Simulation summary

Formula; Space group; System; Functional; Arrhenius barrier E_act for O diffusion at a vacancy fraction of 2% on O sites, by MD with a DFT-corrected force field [eV]
LaTaO₄; #88; element: O, temperature: 1200, vacancies: 2; PET-MAD corrected by r2SCAN, by classical dynamics; 0.48